DFT results

Task: estimate the DFT-PBEsol result for cubic Cu3BiSe4 (P-43m, #215).
Answer: volume per atom 23 Å3/atom

Task: estimate the rVV10 result for triclinic C4H10N4O2 (P-1, #2) (pressure: 4 GPa) (remark: doubtful: the cell isn't fully relaxed).
Answer: calculated minimum direct band gap 4.745 eV

Task: estimate the DFT-HSE06 result for rhombohedral CsBiSSe (R3m, #160) (+1.6% biaxial strain parallel to (0001)).
Answer: calculated energy band gap 1.6 eV

Q: What does DFT-r2SCAN give for triclinic RuIrNi3Al5 (P-1, #2) (P-1 configuration, 67% heteroatomic pairs)?
A: The E_form is -0.6 eV atom⁻¹.

Task: estimate the DFT-HSE06 result for monoclinic ordered SrNi2Mg1.5Zn1.5 (P2/m, #10).
Answer: electronic DOS in a window of about ±0.4 eV centered on the Fermi energy 0.388 states/eV per atom

When unstrained BN (cubic, F-43m) is measured, the refractive index is 2.12.
Q: What does DFT-r2SCAN give for BN (F-43m) (+1.2% shear strain between [110] and [001])?
A: The optical absorption threshold at 10 per micron is 9.513 eV, the 589 nm reflectivity is 12.74 %, the index of refraction at 589 nm is 2.110, the absorption index k at 589 nm is 0.000, the index of refraction at 193 nm is 2.335 and the absorption index k at 193 nm is 0.000.

Q: What does MACE-MPA-0 (machine-learned potential) give for Mg2GeSiO6 (Cc) (-1.2% uniaxial strain along [001])?
A: The E_strain is 0.926 meV/atom and the tension-positive uniaxial stress is -2.264 GPa.

Task: estimate the DFT-r2SCAN result for CaS2 (C2/c).
Answer: volume per atom 22 Å3/atom